Simulation summary

- amorphous InGaZnO4 (cooled at 270 K/ps), O atom (bonded to 2 In, 1 Ga and 1 Zn; 2.52 Å from the defect) at interstitial H (charge -1; as H on metal; nearest metals Zn at 1.6 Å, In at 1.8 Å, Ga at 2.5 Å, Zn at 3.0 Å and In at 3.2 Å): HSE06 on r2SCAN geometries (remark: such values missed their lab check; a learned potential made the glass; usually not the lowest form at this charge) quadrupole coupling C_Q of ¹⁷O -2.42 MHz
- amorphous mixed oxide of indium, gallium and zinc in the atomic proportions 1:3:6, O atom (bonded to 2 In and 1 Zn at 1.90 to 2.11 Å), melt-quench model no. 3, without defects: HSE06 on r2SCAN geometries (remark: such values missed their lab check; a learned potential made the glass) quadrupole coupling C_Q of ¹⁷O 6.29 MHz